DFT results

| Crystal | Space group | Case | Functional | Remark | Heat of formation [eV per atom] |
|---|---|---|---|---|---|
| Co2Se2BrCl | P-1, #2 | - | rVV10 | doubtful: it relaxed to a cell whose proportions differ from the given one's by over 8% | -0.52 |
| tungsten vanadium selenide WV3Se8 | Cm, #8 | - | rVV10 | - | -0.59 |
| Ga2Zn3Ge3N8 | P-4, #81 | - | r2SCAN+rVV10 | - | -0.43 |
| Al3PAs2 | C2, #5 | - | MACE-MPA-0 (machine-learned potential) | - | -0.53 |
| Zn2STe | I-42d | - | r2SCAN | - | -0.75 |
| hafnium zirconium nitride Hf3Zr2N4 | C2/m, #12 | - | r2SCAN | - | -1.73 |
| gallium aluminum sulfide GaAlS3 | Cmc21, #36 | 2D slab, 1 layer | PBEsol+D3 | doubtful: it includes the strain energy of another functional's geometry | -0.98 |
| indium gallium aluminum phosphide InGaAl3P5 | Imm2, #44 | - | r2SCAN+D4 | - | -0.61 |
| sodium lithium niobium selenide NaLiNb2Se4 | P-3m1, #164 | - | PET-MAD-S 1.6 (machine-learned potential) | - | -1.23 |
| Ca3PdGa3Ge2 | P-62m | - | PBEsol | - | -0.67 |
| Ni-In-Sn compound Ni5In3Sn2 | Cmcm, #63 | - | r2SCAN | - | -0.20 |
| V-Sn compound V5Sn | Cmmm, #65 | - | LDA | doubtful: it includes the strain energy of another functional's geometry | 0.00 |
| In4Au4Te7Se | Cm, #8 | - | LAK | doubtful: it includes the strain energy of another functional's geometry | -0.43 |
| NaAgBaFeV2O8 | P3m1 | - | r2SCAN | - | -2.26 |
| Ba-Mg-Ag-Au compound BaMg6Ag3Au | P-6m2, #187 | - | r2SCAN+D4 | doubtful: it includes the strain energy of another functional's geometry | -0.27 |
| niobium molybdenum arsenide Nb3MoAs6 | Cm, #8 | - | HSE06 | doubtful: it includes the strain energy of another functional's geometry | -0.50 |
| CsNaMgO2 | C2/c | - | SCAN+rVV10 | doubtful: it includes the strain energy of another functional's geometry | -2.03 |
| zirconium selenide Zr3Se | I-4, #82 | - | PET-OMat-S (machine-learned potential) | - | -0.68 |
| hafnium palladium germanide Hf2PdGe2 | P4/mbm, #127 | - | r2SCAN+SOC | - | -0.70 |
| ZrHfN2O | I4mm, #107 | - | PBEsol | - | -2.21 |
| cesium strontium zinc selenide Cs2SrZn2Se4 | C2/m, #12 | - | MS0 | doubtful: it includes the strain energy of another functional's geometry | -1.28 |
| Zr-Mo-Rh compound Zr6MoRh | I4/mmm, #139 | - | r2SCAN+D3(BJ)-ATM | - | -0.21 |
| Ba-Au-Bi compound BaAu3Bi3 | P63/m, #176 | - | HSE06 | doubtful: it includes the strain energy of another functional's geometry | -0.38 |
| YSeF | P63/mmc, #194 | - | LDA | doubtful: it includes the strain energy of another functional's geometry | -3.03 |